Q: What does GFN1-xTB (tight binding) give for GaAl2P3 in Imm2?
A: The Voigt–Reuss–Hill shear modulus is 37.85 GPa, the VRH-averaged elastic modulus E is 95.65 GPa, the Hill-averaged Poisson ratio is 0.264, the empirically estimated Vickers hardness is 5.716 GPa, the longitudinal wave speed cL in a polycrystal is 6.538 km/s and the polycrystalline transverse sound velocity is 3.705 km/s.

Q: What does PBEsol give for Al2 Cs2 S3 Se1 in Pm, no. 6?
A: The Voigt–Reuss–Hill shear modulus is 5.52 GPa, the VRH-averaged elastic modulus E is 14.70 GPa, the ω_max(Γ) of the simulation cell is 505.7 cm^-1, the ΔE_mix vs. Ama2 CsAlS2 and Ama2 CsAlSe2 is -3.142 meV per atom, the Hill-averaged Poisson ratio is 0.332 and the longitudinal wave speed cL in a polycrystal is 2.700 km/s.

Q: What does PET-MAD-S 1.6 (machine-learned potential) give for Br1 Ca1 Cs1 I3 Rb1 in Imm2, no. 44?
A: The Voigt–Reuss–Hill shear modulus is 5.89 GPa, the VRH-averaged elastic modulus E is 15.29 GPa, the Hill-averaged Poisson ratio is 0.298, the longitudinal wave speed cL in a polycrystal is 2.376 km/s, the polycrystalline transverse sound velocity is 1.275 km/s and the Debye temperature from elastic wave velocities is 117.4 K.

Q: What does SevenNet-l3i5+D3(BJ) (machine-learned potential) give for Hf1 O6 Ti1 Zn2 in R3, no. 146?
A: The Voigt–Reuss–Hill shear modulus is 69.98 GPa, the VRH-averaged elastic modulus E is 186.8 GPa, the c11 is 306.9 GPa, the c12 is 160.8 GPa, the c13 is 133.2 GPa and the c33 is 247.4 GPa.

Task: estimate the r2SCAN result for Cs3RbPb4I12 in Pm.
Answer: Voigt–Reuss–Hill shear modulus 6.30 GPa, VRH-averaged elastic modulus E 16.24 GPa, ω_max(Γ) of the simulation cell 116.2 cm^-1, ΔE_mix vs. Pnma CsPbI3 and Pnma RbPbI3 -0.098 meV per atom, Hill-averaged Poisson ratio 0.290 and longitudinal wave speed cL in a polycrystal 2.039 km/s

Task: estimate the MACE-MPA-0 (machine-learned potential) result for Al6 Lu1 Ti1 in P4/mmm, no. 123.
Answer: Voigt–Reuss–Hill shear modulus 62.31 GPa, VRH-averaged elastic modulus E 153.7 GPa, c11 156.8 GPa, c12 62.92 GPa, c13 66.08 GPa and c33 159.8 GPa

Task: estimate the PBEsol result for Ge1 O4 Ti1 in I-4m2, no. 119.
Answer: Voigt–Reuss–Hill shear modulus 69.70 GPa, VRH-averaged elastic modulus E 186.6 GPa, ω_max(Γ) of the simulation cell 809.7 cm^-1, ΔE_mix vs. I41/amd TiO2 and I41/amd GeO2 11.16 meV per atom, Hill-averaged Poisson ratio 0.339 and longitudinal wave speed cL in a polycrystal 7.864 km/s

Task: estimate the PET-OMAD-S (machine-learned potential) result for Al2 La1 Sc1 in Fm-3m, no. 225.
Answer: Voigt–Reuss–Hill shear modulus 24.67 GPa, VRH-averaged elastic modulus E 65.36 GPa, c11 70.60 GPa, c12 58.01 GPa, c44 55.60 GPa and Hill-averaged Poisson ratio 0.325

Task: estimate the PBEsol result for MgSc2Cu in P4/mmm.
Answer: Voigt–Reuss–Hill shear modulus 31.60 GPa, VRH-averaged elastic modulus E 81.25 GPa, c11 107.1 GPa, c12 39.75 GPa, c13 53.27 GPa and c33 69.48 GPa

Task: estimate the PET-OMAD-S (machine-learned potential) result for Ge1 La2 Si1 in Amm2, no. 38.
Answer: Voigt–Reuss–Hill shear modulus 22.32 GPa, VRH-averaged elastic modulus E 60.24 GPa, Hill-averaged Poisson ratio 0.350, longitudinal wave speed cL in a polycrystal 3.972 km/s, polycrystalline transverse sound velocity 1.909 km/s and Debye temperature from elastic wave velocities 216.6 K

Q: What does HSE12s give for Ag1 Co1 Ti1 in I4mm, no. 107?
A: The Voigt–Reuss–Hill shear modulus is 75.13 GPa, the VRH-averaged elastic modulus E is 191.9 GPa, the c11 is 221.3 GPa, the c12 is 129.9 GPa, the c13 is 106.5 GPa and the c33 is 179.3 GPa.

Q: What does PET-OMAD-S+D3(BJ) (machine-learned potential) give for Ag2Ga2Te3S in C2?
A: The Voigt–Reuss–Hill shear modulus is 15.47 GPa, the VRH-averaged elastic modulus E is 40.96 GPa, the ω_max(Γ) of the simulation cell is 329.6 cm^-1, the ΔE_mix vs. I-42d AgGaS2 and I-42d AgGaTe2 is 12.02 meV per atom, the Hill-averaged Poisson ratio is 0.324 and the longitudinal wave speed cL in a polycrystal is 3.107 km/s.

Q: What does MACE-MPA-0 (machine-learned potential) give for Be5 Cd2 Te7 in R3m, no. 160?
A: The Voigt–Reuss–Hill shear modulus is 24.36 GPa, the VRH-averaged elastic modulus E is 63.52 GPa, the c11 is 89.63 GPa, the c12 is 33.86 GPa, the c13 is 31.83 GPa and the c33 is 114.5 GPa.

Q: What does r2SCAN give for In1 N3 Sc2 in P2/m, no. 10?
A: The Voigt–Reuss–Hill shear modulus is 135.4 GPa, the VRH-averaged elastic modulus E is 332.2 GPa, the Hill-averaged Poisson ratio is 0.227, the longitudinal wave speed cL in a polycrystal is 8.169 km/s and the polycrystalline transverse sound velocity is 4.855 km/s.

Q: What does SevenNet-0 (machine-learned potential) give for La1 O6 Sc3 in R3, no. 146?
A: The Voigt–Reuss–Hill shear modulus is 61.85 GPa, the VRH-averaged elastic modulus E is 162.1 GPa, the c11 is 256.2 GPa, the c12 is 125.8 GPa, the c13 is 90.91 GPa and the c33 is 183.5 GPa.

Task: estimate the PET-OMat-S+D3(BJ) (machine-learned potential) result for Ga1 Sb3 Se1 Te5 in Pm, no. 6 (remark: doubtful: the cell is unstable against strain in DFT).
Answer: Voigt–Reuss–Hill shear modulus 13.71 GPa, VRH-averaged elastic modulus E 36.17 GPa and Hill-averaged Poisson ratio 0.319